Computed values

* Cmcm DyCl3(001) on Cmcm Ta3N5(023): r2SCAN+rVV10 W_sep 0.583 J m-2, smallest cross-interface atomic separation 2.36 Å, interface dipole potential step ΔV 0.810 eV
* ScPO4(110)/SnO2(101): r2SCAN+rVV10 W_sep 1.28 J m-2, smallest cross-interface atomic separation 2.02 Å, interface dipole potential step ΔV -0.0233 eV
* CaO(100)/CaZnF4(001): r2SCAN+rVV10 W_sep 0.890 J m-2, smallest cross-interface atomic separation 1.95 Å, interface dipole potential step ΔV -1.17 eV
* Nb(100)/In2S3(001): r2SCAN+rVV10 (remark: this method failed a lab check: work of separation) W_sep 2.93 J m-2